Calculated properties

Crystal  Symmetry  System  Method  Remark  Density of states within about 0.4 eV of the Fermi level [states/eV per atom]
In4Sn4Bi3Sb  #215  2 GPa  DFT (PBEsol)  doubtful  0.318
Ni12AlAs3  #123  -  DFT (LDA)  -  0.761